According to r2SCAN+rVV10, NiAu2AgIn2 (R3m) has a calculated band-gap energy of 0.00 eV.
At the HSE06 hybrid DFT level, Zr2Co3Ni (R-3m, #166) (ε_biax = -0.75% in the (10-10) plane) shows an electronic density of states near the Fermi level (within about 0.2 eV) of 0.796 states/eV per atom, an E(ε) − E(0) of 1.329 meV/atom and a mean in-plane stress σ∥ (positive = tensile) of -2.380 GPa.
According to DFT (PBEsol), MgSc2N (P63/mmc, #194) (ε_biax = -3% in the (0001) plane) has an electronic density of states near the Fermi level (within about 0.2 eV) of 0.948 states/eV per atom, an E(ε) − E(0) of 23.72 meV/atom and a mean in-plane stress σ∥ (positive = tensile) of -7.514 GPa.
According to PET-OMat-S (machine-learned potential), LiLuO2 (I41/amd, #141) has a mean atomic volume of 11.9 Å³ per atom.
According to r2SCAN meta-GGA, B19 TiPd (Pmma) (-2.4% uniaxial strain along [100]) has a distance from titanium to the furthest atom in its first coordination sphere of 2.996 Å and a mean transverse strain ε_trans of 0.912 %.
According to PET-OMat-S (machine-learned potential), Rh5Ni (P4/mmm, #123) (remark: without LO-TO splitting) has a maximum zone-center phonon frequency (no LO-TO splitting) of 244 cm-1.
At the DFT (PBEsol) level, Al2Ge2O7 (P43212, #96) (remark: doubtful) shows a hole eff. mass (directional harmonic avg.) of 1.833 m_0.
According to r2SCAN meta-GGA, Pb2P2O7 (lead pyrophosphate) (C2/m, #12) has a hole eff. mass (directional harmonic avg.) of 0.814 m_0 and a median optical excitation energy of 8.775 eV.
According to r2SCAN+rVV10, GaAlPBi (Pmn21, #31) has an E_f of -0.15 eV per atom.
According to optB88-vdW, Ti2MoPt (P4/mmm, #123) has a mean atomic volume of 15.8 Å³ per atom.
In experiments on TaN (phase not stated), the formation enthalpy is -58.2 kcal/mol (298 K). At the r2SCAN meta-GGA level, TaN (P63mc) shows an E_f of -0.93 eV per atom.
At the DFT-LDA level, C3H20N4O10 (Fmm2, #42) shows a calculated band-gap energy of 5.56 eV.